DFT results

Q: What does ωB97X-D3(BJ) give for the gas-phase reaction Si(CH3)3(N(CH3)2) + C6H5OH → Si(CH3)3(OC6H5) + HN(CH3)2 (second reactant: a molecular model of a phenolic hydroxyl; surface modeled: an oxidised carbon mask, or a resist)?
A: The entropy change of the reaction at 298 K and 1 bar is -11.0 J/(mol K) and the ΔZPVE from reactants to products is 1.9 kJ/mol.

Q: What does ωB97X-D3(BJ) give for the vapor-phase oxidative addition (OA) step Ru(CH$_2$CHCHCH$_2$)(CO)$_2$ + SiH$_4$ → RuH(CH$_2$CHCHCH$_2$)(SiH$_3$)(CO)$_2$ (remark: the bond is only partly broken in the product)?
A: The entropy change of the reaction at 298 K and 1 bar is -154.3 J/(mol K) and the ΔZPVE from reactants to products is 9.5 kJ/mol.

Task: estimate the ωB97X-D3(BJ) result for the gas-phase reaction SiCl(CH3)3 + Si(OH)(OSiH3)3 → Si(OH)(CH3)3 + SiCl(OSiH3)3 (second reactant: a molecular model of a lone silanol; surface modeled: silica).
Answer: entropy change of the reaction at 298 K and 1 bar 13.6 J/(mol K) and ΔZPVE from reactants to products -1.6 kJ/mol

Q: What does ωB97X-D3(BJ) give for the vapor-phase oxidative addition (OA) step Ni(PF$_3$)$_3$ + SiH$_2$Cl$_2$ → NiH(SiHCl$_2$)(PF$_3$)$_3$ (remark: the bond is only partly broken in the product)?
A: The entropy change of the reaction at 298 K and 1 bar is -175.6 J/(mol K) and the ΔZPVE from reactants to products is 5.2 kJ/mol.

Q: What does ωB97X-D3(BJ) give for the gas-phase formation of Ti(CH$_3$O)F$_3$ and HF from TiF$_4$ and CH$_3$OH by protonolysis?
A: The entropy change of the reaction at 298 K and 1 bar is 7.1 J/(mol K) and the ΔZPVE from reactants to products is -7.0 kJ/mol.

Q: What does ωB97X-D3(BJ) give for the gas-phase silylation Ni(acac)2 + Si2H6 → Ni(SiH3)(acac) + SiH3OC(CH3)(CHC(CH3)(O)) (acac: acetylacetonate) (remark: a ground state's spin is unsure)?
A: The entropy change of the reaction at 298 K and 1 bar is 29.7 J/(mol K) and the ΔZPVE from reactants to products is 3.2 kJ/mol.

Task: estimate the ωB97X-D3(BJ) result for the gas-phase oxidative addition IrCp + SiH4 → IrH(SiH3)Cp.
Answer: entropy change of the reaction at 298 K and 1 bar -155.5 J/(mol K) and ΔZPVE from reactants to products 9.6 kJ/mol

Q: What does ωB97X-D3(BJ) give for the vapor-phase oxidative addition (OA) step Ni(PF$_3$)$_3$ + H$_2$O → NiH(OH)(PF$_3$)$_3$ (remark: a species has a lower, rearranged form)?
A: The entropy change of the reaction at 298 K and 1 bar is -141.0 J/(mol K) and the ΔZPVE from reactants to products is 1.4 kJ/mol.

Task: estimate the ωB97X-D3(BJ) result for the gas-phase reaction Si(CH3)3(NHSi(CH3)3) + Si(O)(OSiH3)2 → Si(CH3)3(NHSi(OSiH3)2(OSi(CH3)3)) (second reactant: a molecular model of a silanone, which is an Si=O; surface modeled: silica).
Answer: entropy change of the reaction at 298 K and 1 bar -190.9 J/(mol K) and ΔZPVE from reactants to products 7.9 kJ/mol

Task: estimate the ωB97X-D3(BJ) result for the gas-phase silylation Ti(CH3)Cl3 + SiH4 → Ti(SiH3)(CH3)Cl2 + HCl.
Answer: entropy change of the reaction at 298 K and 1 bar 28.5 J/(mol K) and ΔZPVE from reactants to products -6.9 kJ/mol

Task: estimate the ωB97X-D3(BJ) result for the gas-phase formation of SiH$_2$IN(CH$_3$)$_2$ and AlHI$_2$ from SiH$_3$N(CH$_3$)$_2$ and AlI$_3$ via ligand exchange.
Answer: entropy change of the reaction at 298 K and 1 bar 3.5 J/(mol K) and ΔZPVE from reactants to products -1.1 kJ/mol

Task: estimate the ωB97X-D3(BJ) result for the gas-phase protolysis TiF4 + HCOOH → Ti(HCOO)F3 + HF.
Answer: entropy change of the reaction at 298 K and 1 bar -10.5 J/(mol K) and ΔZPVE from reactants to products -7.2 kJ/mol